Computed values

Q: What does MACE-MPA-0 (machine-learned potential) give for orthorhombic PtRu7 (Fmm2, no. 42)?
A: The shear modulus (Hill average) is 194.0 GPa, the Young's modulus (Hill average) is 490.3 GPa, the Poisson's ratio (Hill average) is 0.264, the longitudinal speed of sound in a polycrystal is 6.716 km/s, the transverse speed of sound in a polycrystal is 3.805 km/s and the elastic Debye temperature is 522.9 K.

Q: What does MACE-MPA-0 (machine-learned potential) give for cubic NaKRbAs (F-43m, no. 216)?
A: The shear modulus (Hill average) is 5.82 GPa, the Young's modulus (Hill average) is 15.84 GPa, the elastic constant C11 is 29.92 GPa, the elastic constant C12 is 13.65 GPa, the elastic constant C44 is 4.63 GPa and the Poisson's ratio (Hill average) is 0.362.

Task: estimate the PET-OMat-S+D3(BJ) (machine-learned potential) result for Hf3ZrCl8 (R3m).
Answer: shear modulus (Hill average) 23.15 GPa, Young's modulus (Hill average) 56.82 GPa, elastic constant C11 148.5 GPa, elastic constant C12 15.53 GPa, elastic constant C13 9.29 GPa and elastic constant C33 30.22 GPa

Q: What does PET-MAD-S 1.6 (machine-learned potential) give for Ga4SiGe3P4 (Cm)?
A: The shear modulus (Hill average) is 47.48 GPa, the Young's modulus (Hill average) is 117.8 GPa, the Poisson's ratio (Hill average) is 0.240, the Vickers hardness (empirical estimate) is 7.169 GPa, the longitudinal speed of sound in a polycrystal is 5.689 km/s and the transverse speed of sound in a polycrystal is 3.326 km/s.

Q: What does DFT (PBEsol) give for monoclinic ordered Mg0.5Cd0.5Se (Cm, no. 8)?
A: The shear modulus (Hill average) is 14.47 GPa, the Young's modulus (Hill average) is 39.58 GPa, the highest zone-centre vibration of the computed cell is 290.1 cm⁻¹, the energy of mixing from CdSe and MgSe in the P63mc structure is 2.915 meV/atom, the Poisson's ratio (Hill average) is 0.367 and the longitudinal speed of sound in a polycrystal is 3.917 km/s.

Q: What does PBEsol+D3(BJ) give for tetragonal Al2TeSe4 (I4/m, no. 87)?
A: The shear modulus (Hill average) is 28.41 GPa, the Young's modulus (Hill average) is 67.29 GPa, the elastic constant C11 is 74.22 GPa, the elastic constant C12 is 6.86 GPa, the elastic constant C13 is 14.77 GPa and the elastic constant C33 is 104.9 GPa.

Q: What does PET-OMAD-S (machine-learned potential) give for orthorhombic Ru2VTiN2 (Imm2, no. 44) (remark: doubtful: the cell is unstable against strain in DFT)?
A: The shear modulus (Hill average) is 114.0 GPa, the Young's modulus (Hill average) is 295.6 GPa, the Poisson's ratio (Hill average) is 0.296, the longitudinal speed of sound in a polycrystal is 6.910 km/s, the transverse speed of sound in a polycrystal is 3.717 km/s and the elastic Debye temperature is 555.0 K.

Task: estimate the Stillinger-Weber (force field) result for monoclinic Zn3CdS3Te (Cm, no. 8).
Answer: shear modulus (Hill average) 31.68 GPa, Young's modulus (Hill average) 84.10 GPa, Poisson's ratio (Hill average) 0.328, longitudinal speed of sound in a polycrystal 5.083 km/s, transverse speed of sound in a polycrystal 2.574 km/s and elastic Debye temperature 301.6 K